ordered Hf0.5Zr0.5O (P321, trigonal) by DFT-HSE06 → energy of mixing from ZrO and HfO in the P-62m structure 0.279 meV/atom